Calculated properties

r2SCAN meta-GGA gives La4Cu3Ge (lanthanum copper germanide) (Pmm2) a density of 6.62 g/cm³.